Computed values

manganese titanate in Pnma, (001) surface plane, 10.2 Å film
functional: DFT-PBEsol
remark: not the ground state
maximum local spin moment: 3.953 μ_B